DFT results

cubic copper [Fm-3m], (100) cleavage through a layer of substitutional In on Cu sites, indium sheet concentration 3.92/nm², equivalent to 1 in every 4 primitive planar cells, neutral supercell, split at an interlayer distance of 1.79 Å; RPBE on rescaled r2SCAN geometries (remark: the same calculation in r2SCAN missed its lab check); change in relaxed ideal work of fracture per In atom (energy at the new surface minus that in the bulk, negative if embrittling): -1.01 eV; relative change in relaxed work of separation with respect to the pure crystal: -24.0 %